Formula  Case  Functional  Remark  Result
AlN  point defect Zn_Al, spin magnetic moments of 1 and 0 μB in charge states 0 and -1, respectively  HISS  such barriers missed their lab check, and real ones can be far lower  Marcus hole-capture barrier, q = -1 0.04 eV
first intermediate in the aqueous cleavage of the Si-O bond of SiH(OSiH3)2-OSiH3 (a cluster model of hydrogen silsesquioxane) by water  3 further explicit waters, in pure water, associative path; at this point: adduct  ωB97M-V/SMD//B3LYP-D4  -  WBI(Si–O_leaving) 0.66; q_IAO(central Si) 1.62 e; intrinsic atomic orbital (IAO) charge of the departing oxygen -1.00 e